Formula  Symmetry  Method  Result
CaAg3Ga2  P6/mmm  r²SCAN  Ag–Ga nearest-neighbor distance 2.69 Å; Ca–Ga nearest-neighbor distance 3.27 Å
Li6BiSb  R-3m  r²SCAN  effective mass of holes in the a–b plane 0.28 mₑ; hole mass parallel to the c-axis 0.55 mₑ
orthorhombic Y(CO3)(OH)  -  r²SCAN  EFG V_zz (C) 3.06 ×10²¹ V/m²; C-site field-gradient asymmetry parameter 0.08
PbNiTeO6  P-31c  r2SCAN+U  valence-band separation E_v1 − E_v2 within the VBM spin channel 0.05 eV